DFT results

At the HSE06 level, BaLaAgSe3(011) surface [Cmcm, No. 63] (Ag termination above Se, from the bulk band edges) shows an electron affinity of 3.62 eV.
According to HSE06, orthorhombic bismuth(III) selenide(100) surface [Pnma, No. 62] (Se termination above Bi, from the bulk band edges) has an electron affinity of 4.14 eV.
At the HSE06 level, RbAuO(101) surface [I4/mmm, No. 139] (a half-occupied layer of Rb termination above O, from the bulk band edges) shows an electron affinity of 0.73 eV.
At the HSE06 level, perovskite dysprosium orthoferrite(001) surface (O termination above 2 O and Dy, from the bulk band edges) (remark: 4f levels left out) shows an electron affinity of 2.39 eV.
According to r2SCAN+rVV10, the (010) surface of In3PS3 [Pmn21] (ending in InS over S, InS and InP, from the bulk band edges) has an electron affinity of 5.38 eV.
At the r²SCAN level, Ba2Cd(HPO4)2(H2PO4)2(001) surface [P21/c, No. 14] (O (out of BaO) termination above 2 H, from the bulk band edges) shows an electron affinity of 3.08 eV.
According to HSE06, the (210) surface of rock-salt CaS [Fm-3m] (ending in CaS over CaS, from the bulk band edges) has an electron affinity of 2.05 eV.
At the HSE06 level, Pr(SO4)Cl(11-2) surface [P21/c, No. 14] (O termination above O, from the bulk band edges) (remark: 4f levels left out) shows an electron affinity of 2.59 eV.
At the r²SCAN level, Cu3Mo2O9(001) surface [Pnma, No. 62] (O termination above O and Mo, from the bulk band edges) shows an electron affinity of 6.92 eV.
At the HSE06 level, La2Zn2O5(010) surface [Pnma, No. 62] (a half-occupied layer of O termination above Zn, from the bulk band edges) shows an electron affinity of 1.74 eV.
According to HSE06, the (010) surface of BiTaO4 [Pnna] (ending in half a plane of Bi over O, from the bulk band edges) has an electron affinity of 1.42 eV.
At the HSE06 level, wurtzite-stannite Cu2MnSiS4(120) surface (CuS termination above MnS and S, from the bulk band edges) shows an electron affinity of 2.94 eV.